DFT results

formula, symmetry, case, theory, remark, result
m-hafnia, -, "O–Si defect pair (O_i–Si_Hf), in its lowest form at each charge", HSE06, not checked against measurements, "E_f(strained) − E_f(unstrained) for q = -2 at EF = E_VBM, hydrostatic ΔV/V0 = -1.5% -31 meV; E_f(strained) − E_f(unstrained) for q = -2 at EF = E_VBM, hydrostatic ΔV/V0 = +1.5% 56 meV; change in defect formation energy at -2% biaxial strain in the (001) plane for charge state -2, with the Fermi level at the VBM -22 meV; change in defect formation energy at +2% biaxial strain in the (001) plane for charge state -2, with the Fermi level at the VBM -7 meV; change in defect formation energy at -1% strain under uniaxial stress along [100], charge state -2, Fermi level at the VBM 22 meV; change in defect formation energy at +1% strain under uniaxial stress along [100], charge state -2, Fermi level at the VBM -25 meV"
sphalerite (zinc sulphide), -, "H at an interstitial site (H_i), in its lowest form at each charge", HSE06, not checked against measurements, "E_f(strained) − E_f(unstrained) for q = -1 at EF = E_VBM, hydrostatic ΔV/V0 = -1.5% 25 meV; E_f(strained) − E_f(unstrained) for q = -1 at EF = E_VBM, hydrostatic ΔV/V0 = +1.5% -28 meV; E_f(ε) − E_f(0) for charge state q = -1 with EF at the VBM, biaxial strain ε = -2% in the (001) plane, most favorable orientation -30 meV; E_f(ε) − E_f(0) for charge state q = -1 with EF at the VBM, biaxial strain ε = +2% in the (001) plane, most favorable orientation -122 meV; change in defect formation energy at -1% strain under uniaxial stress along [110] for charge state -1, most favorable orientation, Fermi level at the VBM -49 meV; change in defect formation energy at +1% strain under uniaxial stress along [110] for charge state -1, most favorable orientation, Fermi level at the VBM -43 meV"
Ta (tantalum), Im-3m, substitutional Ru (RuTa), PBEsol, this method missed its lab check, "ΔE^f (hydrostatic, ΔV/V0 = -1.5%) -101 meV; ΔE^f (hydrostatic, ΔV/V0 = +1.5%) 99 meV; change in defect formation energy at -2% biaxial strain in the (110) plane -135 meV; change in defect formation energy at +2% biaxial strain in the (110) plane 117 meV; ΔE^f (σ ∥ [100], ε = -1%) -17 meV; ΔE^f (σ ∥ [100], ε = +1%) 18 meV"
Si (silicon), -, "O–Al defect pair (O_i–Al_Si), in its lowest form at each charge", HSE06, -, "E_f(strained) − E_f(unstrained) for q = -1 at EF = E_VBM, hydrostatic ΔV/V0 = -1.5% 150 meV; E_f(strained) − E_f(unstrained) for q = -1 at EF = E_VBM, hydrostatic ΔV/V0 = +1.5% -150 meV; change in defect formation energy at -1% strain under uniaxial stress along [110] for charge state -1, most favorable orientation, Fermi level at the VBM -60 meV"
Pt, Fm-3m, "vanadium (V, which isn't a vacancy) on Pt's site", PBEsol, this method missed its lab check, "ΔE^f (hydrostatic, ΔV/V0 = -1.5%) -72 meV; ΔE^f (hydrostatic, ΔV/V0 = +1.5%) 66 meV; change in defect formation energy at -2% biaxial strain in the (111) plane -34 meV; change in defect formation energy at +2% biaxial strain in the (111) plane 111 meV; ΔE^f (σ ∥ [100], ε = -1%) -7 meV; ΔE^f (σ ∥ [100], ε = +1%) 9 meV"
α-aluminum oxide, -, "H–C defect pair (H_i–C_O), in its lowest form at each charge", HSE06, the supercell may bias an open shell's anisotropy; not checked against measurements, "change in defect formation energy at -1.5% volumetric strain under hydrostatic deformation, charge state 0 157 meV; change in defect formation energy at +1.5% volumetric strain under hydrostatic deformation, charge state 0 -154 meV; E_form(ε_biax = -2%) − E_form(ε_biax = 0), (001) plane, q = 0 215 meV; E_form(ε_biax = +2%) − E_form(ε_biax = 0), (001) plane, q = 0 -242 meV; change in defect formation energy at -1% strain under uniaxial stress along [100] for charge state 0, most favorable orientation 16 meV; change in defect formation energy at +1% strain under uniaxial stress along [100] for charge state 0, most favorable orientation -64 meV"
beta-gallium(III) oxide, -, "Ta at the Ga position (TaGa), in its lowest form at each charge", HSE06, the supercell may bias an open shell's anisotropy; not checked against measurements, "E_f(strained) − E_f(unstrained) for q = +1 at EF = E_VBM, hydrostatic ΔV/V0 = -1.5% 111 meV; E_f(strained) − E_f(unstrained) for q = +1 at EF = E_VBM, hydrostatic ΔV/V0 = +1.5% -108 meV; change in defect formation energy at -2% biaxial strain in the (001) plane for charge state +1, with the Fermi level at the VBM 242 meV; change in defect formation energy at +2% biaxial strain in the (001) plane for charge state +1, with the Fermi level at the VBM -163 meV; change in defect formation energy at -1% strain under uniaxial stress along [100], charge state +1, Fermi level at the VBM 2 meV; change in defect formation energy at +1% strain under uniaxial stress along [100], charge state +1, Fermi level at the VBM -1 meV"
AlN (aluminum nitride), -, "Zn at the Al position (ZnAl), in its lowest form at each charge", HSE06, not checked against measurements, "E_f(strained) − E_f(unstrained) for q = +1 at EF = E_VBM, hydrostatic ΔV/V0 = -1.5% 92 meV; E_f(strained) − E_f(unstrained) for q = +1 at EF = E_VBM, hydrostatic ΔV/V0 = +1.5% -93 meV; change in defect formation energy at -2% biaxial strain in the (001) plane for charge state +1, with the Fermi level at the VBM 40 meV; change in defect formation energy at -1% strain under uniaxial stress along [100] for charge state +1, most favorable orientation, Fermi level at the VBM -25 meV; change in defect formation energy at +1% strain under uniaxial stress along [100] for charge state +1, most favorable orientation, Fermi level at the VBM -45 meV"
hcp cobalt, P63/mmc, substitutional P (PCo), RPBE, this method missed its lab check, "ΔE^f (hydrostatic, ΔV/V0 = -1.5%) -21 meV; ΔE^f (hydrostatic, ΔV/V0 = +1.5%) 17 meV; change in defect formation energy at -2% biaxial strain in the (001) plane -53 meV; change in defect formation energy at +2% biaxial strain in the (001) plane -7 meV; ΔE^f (σ ∥ [100], ε = -1%) -7 meV; ΔE^f (σ ∥ [100], ε = +1%) -1 meV"
4H-silicon carbide, -, "F–B defect pair (F_i–B_C), in its lowest form at each charge", HSE06, not checked against measurements, "E_f(strained) − E_f(unstrained) for q = +2 at EF = E_VBM, hydrostatic ΔV/V0 = -1.5% 291 meV; E_f(strained) − E_f(unstrained) for q = +2 at EF = E_VBM, hydrostatic ΔV/V0 = +1.5% -284 meV; change in defect formation energy at +2% biaxial strain in the (001) plane for charge state +2, with the Fermi level at the VBM -698 meV; change in defect formation energy at -1% strain under uniaxial stress along [100] for charge state +2, most favorable orientation, Fermi level at the VBM 271 meV; change in defect formation energy at +1% strain under uniaxial stress along [100] for charge state +2, most favorable orientation, Fermi level at the VBM -124 meV"
C, Fd-3m, "interstitial C next to interstitial H, in its lowest form at each charge", HSE06, -, "E_f(strained) − E_f(unstrained) for q = +1 at EF = E_VBM, hydrostatic ΔV/V0 = -1.5% 551 meV; E_f(strained) − E_f(unstrained) for q = +1 at EF = E_VBM, hydrostatic ΔV/V0 = +1.5% -536 meV; E_f(ε) − E_f(0) for charge state q = +1 with EF at the VBM, biaxial strain ε = -2% in the (001) plane, most favorable orientation 844 meV; E_f(ε) − E_f(0) for charge state q = +1 with EF at the VBM, biaxial strain ε = +2% in the (001) plane, most favorable orientation -1304 meV; change in defect formation energy at -1% strain under uniaxial stress along [110] for charge state +1, most favorable orientation, Fermi level at the VBM 196 meV; change in defect formation energy at +1% strain under uniaxial stress along [110] for charge state +1, most favorable orientation, Fermi level at the VBM -366 meV"
InGaZnO4 (IGZO), P2/m, "vacancy–vacancy defect pair (VO–VGa), with its cations ordered, in its lowest form at each charge", HSE06, the supercell may bias an open shell's anisotropy; not checked against measurements, "change in defect formation energy at -1.5% volumetric strain under hydrostatic deformation, charge state 0 56 meV; change in defect formation energy at +1.5% volumetric strain under hydrostatic deformation, charge state 0 -87 meV; E_form(ε_biax = -2%) − E_form(ε_biax = 0), (001) plane, q = 0 167 meV; E_form(ε_biax = +2%) − E_form(ε_biax = 0), (001) plane, q = 0 -235 meV; formation energy relative to the unstrained crystal at -1% strain under [100] uniaxial stress, defect charge 0 16 meV; formation energy relative to the unstrained crystal at +1% strain under [100] uniaxial stress, defect charge 0 -22 meV"
GaAs (gallium arsenide), -, "vacancy–vacancy defect pair (VGa–VAs), in its lowest form at each charge", HSE06, -, "change in defect formation energy at -1.5% volumetric strain under hydrostatic deformation, charge state 0 -5 meV; change in defect formation energy at +1.5% volumetric strain under hydrostatic deformation, charge state 0 -15 meV; strain-induced change in formation energy of the defect in charge state 0, most favourable orientation, (001) biaxial strain of -2% -70 meV; strain-induced change in formation energy of the defect in charge state 0, most favourable orientation, (001) biaxial strain of +2% -77 meV; change in defect formation energy at -1% strain under uniaxial stress along [110] for charge state 0, most favorable orientation -20 meV; change in defect formation energy at +1% strain under uniaxial stress along [110] for charge state 0, most favorable orientation -26 meV"
GaN (gallium nitride), -, "Ru at an interstitial site (Ru_i), in its lowest form at each charge", HSE06, not checked against measurements, "E_f(strained) − E_f(unstrained) for q = +2 at EF = E_VBM, hydrostatic ΔV/V0 = -1.5% 248 meV; E_f(strained) − E_f(unstrained) for q = +2 at EF = E_VBM, hydrostatic ΔV/V0 = +1.5% -237 meV; change in defect formation energy at -2% biaxial strain in the (001) plane for charge state +2, with the Fermi level at the VBM 806 meV; change in defect formation energy at +2% biaxial strain in the (001) plane for charge state +2, with the Fermi level at the VBM -473 meV; change in defect formation energy at -1% strain under uniaxial stress along [100] for charge state +2, most favorable orientation, Fermi level at the VBM 208 meV; change in defect formation energy at +1% strain under uniaxial stress along [100] for charge state +2, most favorable orientation, Fermi level at the VBM -58 meV"
β-silicon nitride, -, "Zn at the Si position (ZnSi), in its lowest form at each charge", HSE06, the supercell may bias an open shell's anisotropy; not checked against measurements, "change in defect formation energy at -1.5% volumetric strain under hydrostatic deformation, charge state 0 221 meV; change in defect formation energy at +1.5% volumetric strain under hydrostatic deformation, charge state 0 -222 meV; E_form(ε_biax = -2%) − E_form(ε_biax = 0), (001) plane, q = 0 459 meV; E_form(ε_biax = +2%) − E_form(ε_biax = 0), (001) plane, q = 0 -522 meV; change in defect formation energy at -1% strain under uniaxial stress along [100] for charge state 0, most favorable orientation 6 meV; change in defect formation energy at +1% strain under uniaxial stress along [100] for charge state 0, most favorable orientation -138 meV"
B20 cobalt monosilicide, -, Re at the Co position (ReCo), PBEsol, not checked against measurements, "ΔE^f (hydrostatic, ΔV/V0 = -1.5%) 192 meV; ΔE^f (hydrostatic, ΔV/V0 = +1.5%) -182 meV; change in defect formation energy at -2% biaxial strain in the (001) plane 329 meV; change in defect formation energy at +2% biaxial strain in the (001) plane -280 meV; ΔE^f (σ ∥ [100], ε = -1%) 56 meV; ΔE^f (σ ∥ [100], ε = +1%) -53 meV"